DFT results

| Compound | Symmetry | Theory | Remark | Enthalpy of mixing ΔH_mix from the I4/mcm end members KSn2Cl5 and CsSn2Cl5 [meV per atom] |
|---|---|---|---|---|
| CsKSn4Cl10 | I422 | PET-OMAD-S (machine-learned potential) | doubtful: the cell and its end members may not have kept one structure | 1.599 |